HSE06 predicts that Ba3La2Y2O9 in R3 (remark: doubtful: it includes the strain energy of another functional's geometry) has an excess enthalpy over a mechanical mixture of R3 Ba₃Y₄O₉ and R3 Ba₃La₄O₉ of -6.246 meV per atom.